compound  symmetry  method  net spin moment [μB/atom]
Ba3Ca2Si2N6  C2/c  r2SCAN  0.00
C3 Hf4 Sb1  P63/mmc, No. 194  r2SCAN  0.00
N1 Ta2  P-3m1, No. 164  r2SCAN  0.00
beta-HgS  F-43m  r²SCAN+rVV10  0.00